[TM] Zr2TiGaC in #63 (remark: doubtful: it includes the strain energy of another functional's geometry): energy of mixing from Ti3GaC and Zr3GaC in the Cmcm structure = 46.51 meV/atom